the TiN/o-HfO₂/TiN stack in short circuit ((001)-oriented Pca2_1 film, Ti-terminated (111) electrodes) (8 cation planes thick, rock-salt TiN strained to fit the film, abrupt single-domain model, polarization counted from cubic fluorite, with 1/2 O added for each outermost cation at its top interface, polarized toward the top interface, at the interface that the polarization points away from) was studied in r²SCAN+rVV10 (remark: not checked against measurements), where its areal density of contacts from the film's O to the electrode's Ti equals 22.9 per nm², its shortest length of contacts from the film's O to the electrode's Ti equals 2.07 Å, its mean length of contacts from the film's O to the electrode's Ti equals 2.16 Å, its areal density of contacts from the film's Hf to the electrode's Ti equals 28.0 per nm², its shortest length of contacts from the film's Hf to the electrode's Ti equals 2.91 Å and its mean length of contacts from the film's Hf to the electrode's Ti equals 3.45 Å.